DFT results

gas-phase abstraction from SiF₄ by CH₃ to form SiF₃ and CH₃F
functional: PW6B95-D3(BJ)//ωB97X-D3(BJ)
remark: the same calculation in ωB97M-V missed its lab check on activation energies
H(TS) − H(separated reactants) at 298 K on the doublet (S = 1/2) surface: 254.9 kJ mol⁻¹

gas-phase reaction La(nPr)3 → LaH(nPr)2 + propene
functional: r2SCAN-D4//PBE0-D3(BJ)
remark: not checked against measurements; the saddle lies below the separated products
one-step enthalpic barrier at 298 K: 74.1 kJ mol⁻¹

gas-phase reaction GaMe2(tBu) → GaHMe2 + Me2C=CH2
functional: ωB97M(2)//PBE0-D3(BJ)
remark: the same calculation in ωB97M-V missed its lab check
one-step enthalpic barrier at 298 K: 150.7 kJ mol⁻¹

gas-phase reaction Si(CH3)3(NHSi(CH3)3) + cyclo[NHSiH2NHSiH2] → Si(CH3)3(cyclo[NSiH2NHSiH2]) + Si(CH3)3(NH2), second reactant: a molecular model of a silazane ring of two Si; surface modeled: silicon nitride
functional: PW6B95-D3(BJ)//ωB97X-D3(BJ)
remark: not checked against measurements; a structure keeps a stray imaginary mode
ΔH‡ (298 K, singlet path, vs. separated reactants): 138.2 kJ mol⁻¹

gas-phase reaction WCl5 + HOSiH2OSiH2OH → W(OSiH2OSiH2OH)Cl4 + HCl, path: proton relay through the neighboring OH; second reactant: a molecular model of a pair of neighbouring silanols; surface modeled: silica
functional: r2SCAN-D4//ωB97X-D3(BJ)
remark: not checked against measurements; the direct proton transfer may be lower; strong spin-orbit coupling is left out
H(TS) − H(separated reactants) at 298 K on the doublet (S = 1/2) surface: -41.1 kJ mol⁻¹

gas-phase reaction Nb(NtBu)(OtBu)3 → Nb(NtBu)(OH)(OtBu)2 + Me2C=CH2
functional: ωB97M-V//PBE0-D3(BJ)
remark: not checked against measurements
one-step enthalpic barrier at 298 K: 242.4 kJ mol⁻¹
Gibbs activation energy of the one-step reaction at 298 K and 1 bar: 237 kJ mol⁻¹
Gibbs activation energy of the one-step reaction at 500 K and 1 bar: 234 kJ mol⁻¹
Gibbs activation energy of the one-step reaction at 700 K and 1 bar: 231 kJ mol⁻¹

the gas-phase reaction Ti(NHtBu)(OMe)3 → Ti(NH2)(OMe)3 + Me2C=CH2
functional: ωB97M(2)//PBE0-D3(BJ)
remark: not checked against measurements
one-step enthalpic barrier at 298 K: 289.4 kJ mol⁻¹

the gas-phase reaction ZnMe(NEtMe) → ZnHMe + MeN=CHMe
functional: ωB97M-V//PBE0-D3(BJ)
remark: not checked against measurements
one-step enthalpic barrier at 298 K: 167.9 kJ mol⁻¹
Gibbs activation energy of the one-step reaction at 298 K and 1 bar: 168 kJ mol⁻¹
Gibbs activation energy of the one-step reaction at 500 K and 1 bar: 168 kJ mol⁻¹
Gibbs activation energy of the one-step reaction at 700 K and 1 bar: 167 kJ mol⁻¹

gas-phase reaction In(nPr)3 → InH(nPr)2 + propene
functional: r2SCAN-D4//PBE0-D3(BJ)
remark: not checked against measurements
one-step enthalpic barrier at 298 K: 122.8 kJ mol⁻¹

gas-phase conversion of Nb(N(CH₃)₂)5 to Nb(N(CH₃)₂)4(SiH₃) by SiH₄ with elimination of HN(CH₃)₂
functional: ωB97M-V//ωB97X-D3(BJ)
remark: not checked against measurements
ΔH‡ (298 K, singlet path, vs. separated reactants): 128.5 kJ mol⁻¹

the gas-phase abstraction Rh(EtCp)(chd) + H → Rh(cyclo[C(CH2CH2)CHCHCHCH])(chd) + H2, chd: 1,3-cyclohexadiene
functional: PBE0-D3(BJ)//ωB97X-D3(BJ)
remark: the same calculation in ωB97M-V missed its lab check on activation energies
H(TS) − H(separated reactants) at 298 K on the doublet (S = 1/2) surface: 25.5 kJ mol⁻¹

gas-phase reaction Al(CH3CH(CH3)O)(CH3)2 + HOSiH2OSiH2OH → Al(OSiH2OSiH2OH)(CH3)2 + CH3CH(CH3)OH, path: proton relay through the neighboring OH; second reactant: a molecular model of a pair of neighbouring silanols; surface modeled: silica
functional: PBE0-D3(BJ)//ωB97X-D3(BJ)
remark: not checked against measurements; the saddle lies below the separated products; the direct proton transfer may be lower
ΔH‡ (298 K, singlet path, vs. separated reactants): -117.3 kJ mol⁻¹

gas-phase formation of SiH₃SiHCl₂ and SiH₄ from SiH₂Cl₂ and Si₂H₆ by silylation
functional: r2SCAN-D4//ωB97X-D3(BJ)
remark: not checked against measurements
ΔH‡ (298 K, singlet path, vs. separated reactants): 230.5 kJ mol⁻¹

gas-phase reaction MoOF4 + cyclo[NHSiH2NHSiH2] → MoO(cyclo[NSiH2NHSiH2])F3 + HF, second reactant: a molecular model of a silazane ring of two Si; surface modeled: silicon nitride
functional: CCSD(T)//ωB97X-D3(BJ) (ωB97X-V for some structures)
remark: not checked against measurements; the saddle lies below the separated products; a structure keeps a stray imaginary mode; its basis overbinds saddles with such heavy atoms, so the barrier is probably too low
ΔH‡ (298 K, singlet path, vs. separated reactants): 4.0 kJ mol⁻¹

the gas-phase reaction VCp2 + HF → VCpF + CpH
functional: r2SCAN-D4//PBE0-D3(BJ)
remark: not checked against measurements; the saddle lies below the separated products; the barrier from the reactants' complex may be much higher
ΔH^‡ at 298 K for one step, referenced to isolated reactants: 44.2 kJ mol⁻¹

the gas-phase ligand exchange SiH2Cl2 + AlH3 → SiH3Cl + AlH2Cl
functional: CCSD(T)//ωB97X-D3(BJ)
remark: not checked against measurements
ΔH‡ (298 K, singlet path, vs. separated reactants): 3.4 kJ mol⁻¹

the gas-phase protolysis HfI4 + CH3OH → Hf(CH3O)I3 + HI
functional: CCSD(T)//ωB97X-D3(BJ)
remark: the same calculation in ωB97M-V missed its lab check on activation energies; its basis overbinds saddles with such heavy atoms, so the barrier is probably too low
ΔH‡ (298 K, singlet path, vs. separated reactants): -0.1 kJ mol⁻¹

gas-phase reaction SiCl(CH3)3 + Si(OH)(OSiH3)3 → Si(OH)(CH3)3 + SiCl(OSiH3)3, second reactant: a molecular model of a lone silanol; surface modeled: silica
functional: r2SCAN-D4//ωB97X-D3(BJ)
remark: not checked against measurements; a lower saddle may exist
ΔH‡ (298 K, singlet path, vs. separated reactants): 96.0 kJ mol⁻¹

gas-phase abstraction WH2Cp2 + H → WHCp2 + H2
functional: r2SCAN-D4//ωB97X-D3(BJ)
remark: the same calculation in ωB97M-V missed its lab check on activation energies; strong spin-orbit coupling is left out
H(TS) − H(separated reactants) at 298 K on the doublet (S = 1/2) surface: -59.4 kJ mol⁻¹

gas-phase reaction Nb(NtBu)(NEt2)3 + NH3 → Nb(NtBu)(NH2)(NEt2)2 + HNEt2
functional: ωB97M(2)//PBE0-D3(BJ)
remark: not checked against measurements; the barrier from the reactants' complex may be much higher
ΔH^‡ at 298 K for one step, referenced to isolated reactants: 31.5 kJ mol⁻¹

gas-phase silylation Ru(C2H5)Cp(CO)2 + Si2H6 → Ru(SiH3)Cp(CO)2 + SiH3CH2CH3
functional: r2SCAN-D4//ωB97X-D3(BJ)
remark: not checked against measurements; part of the path wasn't followed, so the barrier may be higher
ΔH‡ (298 K, singlet path, vs. separated reactants): 172.6 kJ mol⁻¹

gas-phase reaction RuCpEt(CO)2 + H2O → RuCp(OH)(CO)2 + C2H6
functional: ωB97M(2)//PBE0-D3(BJ)
remark: not checked against measurements; the barrier from the reactants' complex may be much higher
ΔH^‡ at 298 K for one step, referenced to isolated reactants: 221.3 kJ mol⁻¹

the gas-phase reaction Al(dmap)3 + H2O → Al(OH)(dmap)2 + Hdmap, dmap: 1-dimethylamino-2-propoxo
functional: r2SCAN-D4//PBE0-D3(BJ)
remark: not checked against measurements; the barrier from the reactants' complex may be much higher
ΔH^‡ at 298 K for one step, referenced to isolated reactants: 11.7 kJ mol⁻¹

vapor-phase ligand metathesis of WF₆ with Si₂H₆ giving WHF₅ and SiH₃SiH₂F
functional: ωB97M-V//ωB97X-D3(BJ)
remark: not checked against measurements
ΔH‡ (298 K, singlet path, vs. separated reactants): 111.4 kJ mol⁻¹

the gas-phase reaction Zr(MeCp)2Me(OMe) + HF → Zr(MeCp)MeF(OMe) + MeCpH
functional: CCSD(T)//PBE0-D3(BJ)
remark: not checked against measurements; the barrier from the reactants' complex may be much higher
ΔH^‡ at 298 K for one step, referenced to isolated reactants: 63.0 kJ mol⁻¹

the gas-phase reaction Zn(C2H5)Cl → ZnHCl + C2H4
functional: ωB97M-V//PBE0-D3(BJ)
remark: this method missed its lab check on main-group barriers
enthalpy barrier at 298 K for one step: 217.0 kJ mol⁻¹

gas-phase reaction GaMe2(OiPr) + HF → GaMeF(OiPr) + CH4
functional: ωB97M-V//PBE0-D3(BJ)
remark: not checked against measurements; the barrier from the reactants' complex may be much higher
ΔH^‡ at 298 K for one step, referenced to isolated reactants: 31.3 kJ mol⁻¹
Gibbs free energy of activation at 298 K and 1 bar (one step, relative to separated reactants): 76 kJ mol⁻¹
Gibbs free energy of activation at 500 K and 1 bar (one step, relative to separated reactants): 106 kJ mol⁻¹
Gibbs free energy of activation at 700 K and 1 bar (one step, relative to separated reactants): 136 kJ mol⁻¹

the gas-phase reaction Mo(CH2CHCH2)4 → Mo(CH2CHCH2)2 + CH2CHCH2CH2CHCH2
functional: CCSD(T)//PBE0-D3(BJ)
remark: the same calculation in ωB97M-V missed its lab check on main-group barriers; the saddle lies below the separated products; the products need a change of spin
enthalpy barrier at 298 K for one step: 134.7 kJ mol⁻¹

gas-phase reaction Ru(chd)(CO)2 + Si(NH2)4 → RuH(NHSi(NH2)3)(chd)(CO)2, second reactant: a molecular model of an amino group; surface modeled: silicon nitride; chd: 1,3-cyclohexadiene
functional: r2SCAN-D4//ωB97X-D3(BJ)
remark: not checked against measurements
ΔH‡ (298 K, singlet path, vs. separated reactants): 75.8 kJ mol⁻¹

gas-phase protolysis SiH3N(CH3)2 + N2H4 → SiH2(N(CH3)2)(NHNH2) + H2
functional: ωB97M-V//ωB97X-D3(BJ)
remark: this method missed its lab check on activation energies
ΔH‡ (298 K, singlet path, vs. separated reactants): 131.0 kJ mol⁻¹

gas-phase reaction Se(OMe)2 → SeH(OMe) + HCHO
functional: r2SCAN-D4//PBE0-D3(BJ)
remark: not checked against measurements
one-step enthalpic barrier at 298 K: 162.5 kJ mol⁻¹

gas-phase reaction HfCp2Cl2 + SiF(OH)(OSiH3)2 → Hf(OSiF(OSiH3)2)Cp2Cl + HCl, second reactant: a molecular model of a silanol beside a fluoride; surface modeled: silica
functional: PBE0-D3(BJ)//ωB97X-D3(BJ)
remark: not checked against measurements; the saddle lies below the separated products
ΔH‡ (298 K, singlet path, vs. separated reactants): -4.8 kJ mol⁻¹